Compound  Space group  System  Theory  Remark  Result
amorphous InGaZnO4 with 6.9 OH per nm²  -  surface O atom (bonded to Ga and 2 Zn; 2.8 Å below the adsorbate-free surface's top heavy atom) beside intact adsorbed pyridine, coverage 0.86 per nm²  PBEsol ΔSCF on r²SCAN+rVV10 geometries  its lab check passed, but had no case like this; one small patch, and a learned potential made the glass; the surface is metastable, as it has a lower form; a bond of the surface opens  core-level O 1s binding energy (from the vacuum level of the adsorbate-free surface, calibrated to one measured line) 534.84 eV; core-level O 1s binding-energy shift (relative to the substrate's own line) 0.19 eV
amorphous SiO2 with 4.1 OH/nm²  -  reaction O-[C2H6ClSi]* + HfCl4 → O-HfCl3* + [C2H6ClSi]Cl at a full inhibitor layer of dichlorodimethylsilane (bound by SiMe2Cl2 + H* → SiC2H6Cl* + HCl; 2.8 per nm²), surface cell area 1.45 nm², p = 10 Pa  transition-state theory on rev-vdW-DF2//r²SCAN+rVV10  not checked against measurements; one patch of a glass that a learned potential made; the slab has a lower form; with estimated vibrations  log10 of the net rate per site in s⁻¹, ignoring competing reactions (150 °C) -18.9; log10 of the net rate per site in s⁻¹, ignoring competing reactions (250 °C) -15.5; log10 of the net rate per site in s⁻¹, ignoring competing reactions (350 °C) -13.1
pair of neutral Se atoms in vacuum  -  state: lowest found, energy reference: free atoms  scalar-relativistic MP2  not checked against measurements  interaction energy (1.3 Å apart) 34.63 eV; interaction energy (1.4 Å apart) 20.77 eV; interaction energy (1.5 Å apart) 11.49 eV; interaction energy (1.6 Å apart) 5.377 eV; interaction energy (1.8 Å apart) -1.007 eV; interaction energy (2 Å apart) -3.202 eV
bare Ru(0001)  -  reaction Ti(NMe2)4 → C8H23N4Ti* + H* (by C-H scission; Ti(NMe2)4 = tetrakis(dimethylamido)titanium) at a full inhibitor layer of bis(dimethylamino)dimethylsilane (bound by SiMe2(NMe2)2 → SiC6H17N2* + ½ H2; 1.9 per nm²), 1.57 nm² cell, gas at 10 Pa  transition-state theory on r²SCAN+rVV10  not checked against measurements; assumes that the H is carried off; the inhibitors move aside, over an unknown barrier; with estimated vibrations  log10 of the net rate per site in s⁻¹, ignoring competing reactions (150 °C) -11.7; log10 of the net rate per site in s⁻¹, ignoring competing reactions (250 °C) -10.7; log10 of the net rate per site in s⁻¹, ignoring competing reactions (350 °C) -10.1
Ag adatom on free-standing monolayer 2H-WS2  -  -  dielectric-dependent range-separated hybrid r²SCAN  a charge is only barely stable  highest stable charge 1 e; lowest stable charge -1 e
a free-standing (111) film of 2 cation layers cut from polar orthorhombic (Pca21) HfO2  -  polar axis c, with 4 H2O taken up on each face per 45 Å² cell  one-shot HSE06 on r²SCAN+rVV10 orbitals and geometries  not checked against measurements; some molecules are loosely bound and turn easily; sensitive to the arrangement of H; the k-mesh can miss a band edge  ionisation energy (polarization's positive face) 6.44 eV; ionisation energy (polarization's negative face) 6.83 eV; electron affinity (polarization's positive face) 0.93 eV; electron affinity (polarization's negative face) 1.31 eV; calculated band gap (counting any surface states) 5.5 eV
the reaction Al(CH3CH(CH2)CH3)3Cl* + ScCp2* → Sc(CH3CH(CH2)CH3)Cp2* + Al(CH3CH(CH2)CH3)2Cl* on Al/Sc-terminated Al3Sc(111)  -  -  rev-vdW-DF2  -  Al-C distance in the transition state (breaking bond) 2.56 Å; C-Sc distance in the transition state (forming bond) 2.55 Å; magnitude of the transition state's imaginary frequency (rigid slab) 266 cm-1; net Bader charge on the adsorbate in the transition state -0.51 e; zero-point correction to the forward barrier 0.01 eV
polar o-ZrO2 (Pca2_1) with a cation sublattice that is 6.25% Mo and 3.12% vacant, the vacancies compensating the Mo  -  cell relaxed to zero stress, single Zr29Mo2O64 SQS, lowest-energy polarization inversion path found with no imposed uniformity, 32 f.u.  HSE06 on r²SCAN+rVV10 geometries  -  calculated band gap (at the transition state) 3.5 eV
α-Al2O3  R-3c  Al-site Mo (Mo_Al), direction-averaged, q = +3, n_def = 1e20 cm⁻³, carrier-phonon scattering not included  r²SCAN + T-matrix and Boltzmann transport  this method missed its lab check on dopants that give free carriers; the defect's scattering is probably a little low; may not be converged in the phonon mesh  lattice thermal conductivity at 300 K (free paths limited by boundaries to 20 nm) 9.95 W/(m K); lattice thermal conductivity at 300 K (free paths limited by boundaries to 100 nm) 14.8 W/(m K); lattice thermal conductivity at 300 K (free paths limited by boundaries to 1000 nm) 21.3 W/(m K)
a single Al adatom at a close-packed step of Cu(100)  -  -  transition-state theory on r²SCAN+rVV10  this method missed its lab check on barriers  rate per path of descending the step by a hop (25 °C) 1.0 s⁻¹; rate per path of descending the step by a hop (100 °C) 390 s⁻¹; rate per path of descending the step by a hop (250 °C) 340000 s⁻¹; rate per path of descending the step by a hop (400 °C) 1.4e+07 s⁻¹
reaction Si(NH2)4(g) → Si(NH2)3(g) + NH2(g)  -  -  PBE0-D3(BJ)//ωB97X-D3(BJ)  not checked against measurements  bond dissociation energy at 0 K 4.64 eV
the reaction SiBr3N(CH3)2* → SiBr2N(CH3)2* + Br* on Si-terminated C49-TiSi2(021) (axes a < c < b)  -  -  RPBE//rev-vdW-DF2  the reactant is unbound in this method, so this means little  activation barrier from the adsorbed reactant 0.68 eV
diffusion of the Al vacancy along the coincidence interface of Al3Sc(111) with Ta-terminated WC-type TaN(0001)  -  commensurate 1:4 interface supercell, rotated 0°, TaN strained -1.6%/-1.6%  RPBE  the same calculation in r2SCAN missed its lab check; an idealized interface  migration barrier (along [10-1]) 0.98 eV; migration barrier (along [-12-1]) 0.98 eV; migration barrier in the easiest direction minus the bulk's 0.07 eV; migration barrier in the easiest direction minus the bulk's, plus the segregation energy 0.37 eV
Si vacancy on the Si-terminated C49-ZrSi2(021) surface  -  non-reconstructed surface  r²SCAN + transition-state theory with r²SCAN vibrations  this method missed its lab check on pure metals' adatoms; another, rearranged cut of this plane is lower; this ideal face wouldn't be stable in equilibrium  log10 of the defect's own diffusion coefficient in cm²/s at 300 °C (across [100]) -18.5; log10 of the surface mass-transport diffusivity δD in cm³/s at 100 °C (across [100], stoichiometric crystal) -40.7; log10 of the surface mass-transport diffusivity δD in cm³/s at 300 °C (across [100], stoichiometric crystal) -29.7; log10 of the surface mass-transport diffusivity δD in cm³/s at 400 °C (across [100], stoichiometric crystal) -26.7
OH adsorbed on NH2/NH3-terminated AlN(0001), 3 NH2 and 1 NH3 per 4 top Al atoms  -  1.00 intact molecules per nm²  HSE06-D3//r²SCAN+rVV10  not checked against measurements; the slab has an unscreened polarization field  adsorption energy (negative if bound) -0.56 eV
S on the Al site at the (101)[010] symmetric tilt grain boundary in θ-CuAl2  -  one segregated atom for every 0.92 nm² of boundary  RPBE  not checked against measurements; a lower structure of the clean boundary exists  Rice-Wang change in the work of separation per solute atom (negative if embrittling) (solute left where the cleavage finds it) -0.81 eV